TaSn3Te5SSe2 (Pm, monoclinic) | rev-vdW-DF2 | R(589 nm) 45.80 % | refractive index at 589 nm 2.883 | absorption index k at 589 nm 2.489 | refractive index at 193 nm 1.143 | absorption index k at 193 nm 1.983
Y3Sc2In3N8 (C2/m, monoclinic), neutral missing In atom (site 1 of 2), 32-atom supercell | r2SCAN+D3(BJ)-ATM | M_tot per cell 2.917 Bohr magnetons | maximum local spin moment 0.443 Bohr magnetons
NbIrCo4 (F-43m, cubic), neutral missing Co atom, 24-atom supercell, elemental reference states | PET-OMat-S (machine-learned potential) | ΔE_f 1.18 eV
MnFe3PtNi3 (Cm, monoclinic) | HSE06 (remark: not the ground state) | N(E) within ~0.4 eV of E_F 0.360 states/eV per atom | spin polarization near the Fermi level -45.64 % | maximum local spin moment 3.868 Bohr magnetons
Hf5TiSn2Ge (Amm2, orthorhombic) | r²SCAN | unit cell dimension a 3.795 Å | b-axis length 12.99 Å | unit-cell parameter c 7.487 Å | density ρ 11.25 g cm⁻³ | average nearest-neighbor distance 2.774 Å | average nearest-neighbor distance around Ti (CN = 12) 3.050 Å
NbRu3(100) slab (I4/mmm, tetragonal), film thickness 7.7 Å | PBEsol | γ_surf 3.05 J/m^2
Sc3MoN4 (P2/c), B substituting for N (next to 1 Mo and 5 Sc), 1 in 16 | mBEEF | N(E) within ~0.4 eV of E_F 0.209 states/eV per atom
ZnIn5Te8 (C2, monoclinic), neutral native Zn interstitial, 28-atom supercell | LDA (remark: doubtful: a reported test of magnetic order or of stability may not show what is said of it) | N(E) within ~0.4 eV of E_F 0.154 states/eV per atom
Mn3FeAl4 (P4/mmm, tetragonal), Ru-for-Fe substitution, substituted fraction x = 1/4 | SevenNet-0 (machine-learned potential) | ΔE_sub -0.55 eV
BiSb3O2S4 (Cm, monoclinic) | PBEsol | average volume per atom 20.8 Å³ per atom
ZnAl3(110) slab (P4/mmm, tetragonal), film thickness 8.0 Å | HISS | calculated bandgap 0.00 eV
LaYPd2In4 (Amm2), (010) surface, 6.8 Å film | PBEsol | N(E) within ~0.2 eV of E_F 0.703 states/eV per atom
CaNiGa2 (Cmcm), (001) surface, 17.2 Å film | r²SCAN | γ_surf 1.25 J/m^2
Hf5ZrRu6 (Cmmm), (010) surface, 20.5 Å film | r²SCAN | N(E) within ~0.2 eV of E_F 0.380 states/eV per atom
La2NBi(100) slab (P4/nmm, tetragonal), film thickness 7.2 Å | PBEsol | γ_surf 0.95 J/m^2
Rh6Zn5B (Immm), (010) surface, 8.9 Å film | r²SCAN | average nearest-neighbor distance 2.382 Å | film thickness (nucleus to nucleus) 8.587 Å | minimum distance between any two atoms 2.090 Å